First-principles data

At the linear response in PBEsol level, the Nb-Pt-Cd compound Nb6PtCd in Pm-3 shows an electron-phonon coupling constant of 1.52.

According to linear response in PBEsol, the Na-Sn-Bi compound NaSn2Bi2 in R-3m has an electron-phonon coupling constant of 0.91.

At the linear response in r2SCAN level, LaCu2Si2 (lanthanum copper silicide) in I4/mmm shows an electron-phonon coupling constant of 0.29.

At the linear response in PBEsol level, the Ca-Ni-In compound Ca3Ni4In4 in I-43m shows an electron-phonon coupling constant of 0.24.

According to linear response in r2SCAN, LiN in Immm has an electron-phonon coupling constant of 0.29.

According to linear response in PBEsol, the Pb-Sn compound Pb6Sn in R-3m has an electron-phonon coupling constant of 1.21.

At the linear response in r2SCAN level, the Y-Sc-Ru-Rh compound YScRu2Rh2 in Imm2 shows an electron-phonon coupling constant of 0.59.

According to linear response in PBEsol, HfMoB2 (hafnium molybdenum boride) in Amm2 has an electron-phonon coupling constant of 0.13.

According to linear response in PBEsol, the Ra-Pd-Cd compound RaPd2Cd2 in I4/mmm has an electron-phonon coupling constant of 0.20.

At the linear response in PBEsol level, Rh3Pb2S2 in R-3m shows an electron-phonon coupling constant of 0.42.

According to linear response in PBEsol, the Mo-Ru-Be compound MoRu2Be in Fm-3m has an electron-phonon coupling constant of 0.21.

According to linear response in PBEsol, the Ca-Rh-Sn compound CaRhSn2 in Cmcm has an electron-phonon coupling constant of 0.28.

At the linear response in PBEsol level, Ca3Al2Si4 (calcium aluminum silicide) in P-3m1 shows an electron-phonon coupling constant of 0.60.

At the linear response in PBEsol level, the La-Ir-Ga compound LaIrGa in I41md shows an electron-phonon coupling constant of 0.79.

At the linear response in PBEsol level, TiP (titanium phosphide) in P63/mmc shows an electron-phonon coupling constant of 0.16.

At the linear response in PBEsol level, Sc2Tl2C (scandium thallium carbide) in P-3m1 shows an electron-phonon coupling constant of 0.29.